Q: What does HSE06 + spin-orbit coupling give for holes in defect chalcopyrite ZnGa2Te4 [I-4]?
A: The thermoelectric power (TEP) at 900 K with doping of 1e+18 per cubic centimetre is 621 μV K⁻¹, the thermoelectric power (TEP) at 900 K with doping of 1e+19 per cubic centimetre is 424 μV K⁻¹, the thermoelectric power (TEP) at 900 K with doping of 1e+20 per cubic centimetre is 235 μV K⁻¹ and the thermoelectric power (TEP) at 900 K with doping of 1e+21 per cubic centimetre is 91 μV K⁻¹.

Task: estimate the r²SCAN + spin-orbit coupling result for p-type conduction in double perovskite Ba2YBiO6 [Fm-3m].
Answer: thermoelectric power (TEP) at 900 K with doping of 1e+18 per cubic centimetre 856 μV K⁻¹, thermoelectric power (TEP) at 900 K with doping of 1e+19 per cubic centimetre 658 μV K⁻¹, thermoelectric power (TEP) at 900 K with doping of 1e+20 per cubic centimetre 460 μV K⁻¹ and thermoelectric power (TEP) at 900 K with doping of 1e+21 per cubic centimetre 263 μV K⁻¹

Task: estimate the HSE06 + spin-orbit coupling result for conduction electrons in TiGe2O6 [C2/c].
Answer: thermoelectric power (TEP) at 900 K with doping of 1e+18 per cubic centimetre -805 μV K⁻¹, thermoelectric power (TEP) at 900 K with doping of 1e+19 per cubic centimetre -606 μV K⁻¹, thermoelectric power (TEP) at 900 K with doping of 1e+20 per cubic centimetre -409 μV K⁻¹ and thermoelectric power (TEP) at 900 K with doping of 1e+21 per cubic centimetre -217 μV K⁻¹

Q: What does HSE06 + spin-orbit coupling give for conduction electrons in PtGeSe [Pca21]?
A: The thermoelectric power (TEP) at 900 K with doping of 1e+18 per cubic centimetre is -483 μV K⁻¹, the thermoelectric power (TEP) at 900 K with doping of 1e+19 per cubic centimetre is -365 μV K⁻¹, the thermoelectric power (TEP) at 900 K with doping of 1e+20 per cubic centimetre is -193 μV K⁻¹ and the thermoelectric power (TEP) at 900 K with doping of 1e+21 per cubic centimetre is -88 μV K⁻¹.